Formula & System & Method & Remark & log10 of the uptake rate ratio, Ru(0001) versus hydroxyl-terminated Si$_{3}$N$_{4}$, 150 °C & log10 of the uptake rate ratio, Ru(0001) versus hydroxyl-terminated Si$_{3}$N$_{4}$, 250 °C & log10 of the uptake rate ratio, Ru(0001) versus hydroxyl-terminated Si$_{3}$N$_{4}$, 350 °C \\
\hline
clean Ru(0001) versus OH/NH-terminated β-Si$_{3}$N$_{4}$(0001) (6.0 and 6.0 nm⁻², respectively) & initial uptake of bis(ethylcyclopentadienyl)ruthenium after the inhibitor aniline (100 Pa; a full layer wherever it stays), gas-phase precursor at a pressure of 10 Pa & transition-state theory on r2SCAN+rVV10 (no better than guessing on published processes) & this method missed its lab check on sticking probabilities; first steps on ideal surfaces, not a film's selectivity; the slab has a lower form; this approach missed its lab check on selectivity; uptake on Ru(0001) may be too high & 23.1 & 18.5 & 15.3 \\